[transition-state theory on ωB97M-V//PBE0-D3(BJ)] gas-phase reaction Rh(MeCp)(cod) + NH3 → Rh(NH2)(cod) + MeCpH, cod: 1,5-cyclooctadiene (remark: not checked against measurements; the saddle lies below the separated products; the barrier from the reactants' complex may be much higher): lg(k′/s⁻¹) at 200 °C and 100 Pa coreactant partial pressure, pseudo-first-order = -15.2, lg(k′/s⁻¹) at 300 °C and 100 Pa coreactant partial pressure, pseudo-first-order = -12.2, lg(k′/s⁻¹) at 400 °C and 100 Pa coreactant partial pressure, pseudo-first-order = -10.1